Computed values

r2SCAN meta-GGA predicts that Hf6CoSn2 (space group P-62m) has a 5p-projected electron count per Sn site in the occupied bands of 3.0 and an occupied Sn 5p band center relative to the Fermi level of -3.07 eV.
r2SCAN meta-GGA predicts that Mg2NiRh2PdZn2 (space group P-4m2) has a 3d-projected electron count per Zn site in the occupied bands of 10 and an occupied Zn 3d band center relative to the Fermi level of -6.82 eV.
r2SCAN meta-GGA gives Ag4SnSb (space group P4mm) a 5s-projected electron count per Sb site in the occupied bands of 1.8, an occupied Sb 5s band center relative to the Fermi level of -9.30 eV, a 5p-projected electron count per Sb site in the occupied bands of 3.7 and an occupied Sb 5p band center relative to the Fermi level of -3.03 eV.
r2SCAN meta-GGA predicts that LaAg2Al2 (space group P4/nmm) has a 3p-projected electron count per Al site in the occupied bands of 2.4 and an occupied Al 3p band center relative to the Fermi level of -2.34 eV.